## Si(100)-2×1 saturated with coadsorbed OH and H (one pair per dimer, all OH on one side of the row), reaction O-H* + O-GaMe2* → (O)2GaMe* + CH4 (later ligand exchange; following O-H* + GaMe3 → O-GaMe2* + CH4; the grafted Ga is bonded to one O and one OH of the surface), 1.18 nm² supercell
HSE06-D3(BJ)//r²SCAN+rVV10 results
remark: r2SCAN+rVV10 missed its lab check on barriers
energy barrier: 1.13 eV
activation barrier for the reverse reaction, starting from the adsorbed products: 1.41 eV

## bare siloxane-terminated α-quartz SiO$_2$(0001), reaction NH3 → NH2* + H* (dissociative adsorption), 1.44 nm² supercell
HSE06-D3(BJ)//r²SCAN+rVV10 with a CCSD(T) cluster correction results
remark: r2SCAN+rVV10 missed its lab check on barriers; another bond may react more easily; may be largely strain; the saddle may be that of another motion
energy barrier, largest rise from a minimum to a saddle point: 2.37 eV
ΔE$_{TS}$ (vs. separated reactants): 2.22 eV
reverse activation energy (largest rise from a minimum to a saddle point): 0.38 eV
overall energy barrier (largest rise from any state to a subsequent one): 2.37 eV

## otherwise H-terminated 4H-SiC(11$\bar{2}$0), reaction SiCl2(g) + CH3* → CH2(SiHCl2)* (insertion in a surface bond) at a surface Si atom, H adsorbed on a neighboring C atom, simulation cell of 1.07 nm²
HSE06-D3(BJ)//r²SCAN+rVV10 with a ωB97M-V cluster correction results
remark: not checked against measurements; a higher saddle may lie on the way
energy barrier relative to the adsorbed reactants: 2.45 eV
ΔE$_{TS}$ (vs. separated reactants): 1.75 eV
E$_a$,rev: 3.58 eV
overall energy barrier (largest rise from any state to a subsequent one): 2.45 eV

## amorphous HfO2 with 6.7 OH per nm², reaction O-H* + AlMe2Cl → O-AlMeCl* + CH4 (first ligand exchange), 1.19 nm² cell
RPBE//r²SCAN+rVV10 results
remark: r2SCAN+rVV10 missed its lab check on barriers; one patch of a glass that a learned potential made; other bonds change too
energy barrier relative to the adsorbed reactants: 0.79 eV
ΔE$_{TS}$ (vs. separated reactants): -0.44 eV
activation barrier for the reverse reaction, starting from the adsorbed products: 1.93 eV

## Co(0001) clean surface, reaction WF5* → WF4* + F* (further dissociation; following WF6 → WF5* + F*; the grafted W is bonded to five Co of the surface), 0.84 nm² surface cell
rev-vdW-DF2//r²SCAN+rVV10 results
remark: not checked against measurements
reaction barrier: 0.11 eV
E$_a$,rev: 0.36 eV

## bare β-Si3N4(0001), etch step *NH2 + *NH → *N + NH3(g) (NH3 forming from NH2 and a neighbouring NH; once the site has reacted with 3 HBr), 1.50 nm² cell
r²SCAN+rVV10 results
remark: not checked against measurements; the initial surface may have a lower form; the surface is metastable, as it has a lower form
activation barrier: 1.07 eV
E$_a$,rev (from adsorbed products): 1.45 eV
max(E$_{later}$ − E$_{earlier}$) over all pairs of states on the reaction pathway, desorption included: 2.11 eV

## InAs (001) (beta2(2x4) reconstruction, otherwise clean), reaction H2(g) + CH3* → H* + CH4(g) (exchange with a surface group; the molecule's H atom bonds to the surface group's C atom, and the rest of the molecule stays on the surface) at a surface In atom at the trench's edge, adjacent As-H group, surface supercell of 2.96 nm²
HSE06-D3(BJ)//r²SCAN+rVV10 results
remark: not checked against measurements
activation barrier relative to the adsorbed state: 1.43 eV
energy of the transition state above the separated reactants: 1.30 eV
E$_a$,rev (from adsorbed products): 1.52 eV
max(E$_j$ − E$_i$) over all states i and later states j of the reaction path, including the desorbed state: 1.43 eV

## Si0.5Ge0.5(100)-(2×1), with one H on each dimer atom, etch step (*Si)2GeH2 → the surface without it + GeH2(g) (GeH2 leaving; once the site has reacted with 1 H2), at the Ge that starts bonded to H at 1.53, H at 1.54, Si at 2.39 and Si at 2.40 Å, whose 2.40 Å bond breaks, whose 2.39 Å bond breaks, 1.22 nm² cell
HSE06-D3(BJ)//r²SCAN+rVV10 with a ωB97M-V cluster correction results
remark: r2SCAN+rVV10 missed its lab check on barriers; no saddle was found; one random arrangement of the alloy
activation barrier: 4.46 eV